crystal & case & method & remark & average binding energy per atom of the supported cluster, free-atom reference (positive = bound) [eV] \\
\hline
5-atom Bi cluster adsorbed on H-passivated Si(100)-2×1, one H bonded to every dimer atom & most stable configuration found, no reaction with the surface & r2SCAN+rVV10 & this method missed its lab check & 1.97 \\